r2SCAN+rVV10 gives rubidium sodium oxide (RbNaO) [P4/nmm, no. 129] a density of 3.96 g/cm³, an energy above the convex hull of competing phases of -17 meV per atom and a cohesive energy Ec of 2.87 eV/atom.